DFT results

Formula, Symmetry, System, Functional, Remark, Result
Ti4Y2O9, R3, -, r2SCAN, -, density of states within about 0.4 eV of the Fermi energy 0.460 states/eV per atom
rutile SnO2, P42/mnm, -1% biaxial strain in the (001) plane, rigid-ion Morse (force field), -, total energy per atom referenced to zero strain 3.115 meV per atom; mean in-plane stress (negative in compression) -4.223 GPa
CsRbAgBiCl6, F-43m, -, MACE-MPA-0 (machine-learned potential), without LO-TO splitting, maximum zone-center phonon frequency (no LO-TO splitting) 263 cm^-1
ZrTaNb4N6, C2/m, -1% equibiaxial strain in (100), PBEsol, -, average volume per atom 10.6 Å^3/atom